DFT results

crystal & space group & functional & density of states within about 0.2 eV of the Fermi energy [states/eV per atom] & electron spin polarization in an energy window around EF [%] & largest atomic spin magnetic moment [Bohr magnetons] \\
\hline
tetragonal Rh2AgCu3 & P4/mmm, No. 123 & HSE06 hybrid DFT & 0.443 & -47.41 & 1.190 \\